DFT results

| Crystal | Symmetry | Theory | Formation energy [eV per atom] | observed |
|---|---|---|---|---|
| Ga3 Pt2 | P-3m1 | DFT (PBEsol) | -0.61 | - |
| Mo2 P1 Sb1 | P-6m2 | r2SCAN meta-GGA | -0.19 | - |
| Mo1 N2 W1 | Imm2 | r2SCAN meta-GGA | -0.30 | - |
| Ag1 Al1 Cu2 | P-3m1 | r2SCAN meta-GGA | -0.01 | - |
| cubic HfB | - | DFT (PBEsol) | -0.42 | HfB (phase not stated): formation enthalpy -47 kcal/mol, or -1.02 eV/atom (298 K) |
| NbTaW2 | P4/mmm | PET-OMat-S (machine-learned potential) | -0.05 | - |
| Pt2 Si3 | P-3m1 | PET-OMAD-S (machine-learned potential) | -0.38 | - |
| Ge1 Si1 W1 | I4mm | r2SCAN meta-GGA | -0.06 | - |